Simulation summary

* Co5FeO12 (space group C2/m): r2SCAN+U+rVV10 depth of the opposite-spin VBM below the overall VBM 0.11 eV, onset of opposite-spin states above the bottom of the conduction band 0.34 eV
* Ta8O13(SO4)8 (space group #148): r²SCAN average Bader volume of Ta 9.2 Å3, average Bader volume of S 3.5 Å3, average Bader volume of O 15.5 Å3
* Nb6Mn5Ru (space group Immm): r²SCAN minimum niobium–manganese bond distance d_min 2.62 Å, minimum niobium–ruthenium bond distance d_min 2.68 Å
* MgRh8 (space group I4/mmm): r²SCAN lightness (L*) 90, colour parameter a* 1, color parameter b* 2, metric chroma C*ab 2
* Ni3PtCu (space group C2/m): r²SCAN Fermi-level DOS including spin-orbit effects 0.93 per eV per atom, binding energy per atom relative to free atoms (SOC included) 4.52 eV per atom
* CoPtTeO6 (space group P42nm): r2SCAN+U average Co Bader charge 1.50 e, average Pt Bader charge 1.72 e, average Te Bader charge 3.33 e, average O Bader charge -1.09 e
* TiTaIrPt (space group #119): r²SCAN minimum tantalum–iridium bond distance d_min 2.78 Å, minimum titanium–iridium bond distance d_min 2.78 Å, minimum titanium–platinum bond distance d_min 2.78 Å
* Sc4NiAg3 (space group #123): r²SCAN unscreened intraband plasma energy 5.34 eV, lowest plasmon energy 11.48 eV, −ε1/ε2 at 633 nm 0.25, αs (opaque sample) 41 %, luminous transmittance T_lum for a 10 nm thin film 50 %, spectral width of the hyperbolic regime 0.00 eV